Simulation summary

With DFT (PBEsol), we obtain for monoclinic ordered Ta0.5Nb0.5P (Pc, #7) a formation energy of -1.07 eV per atom.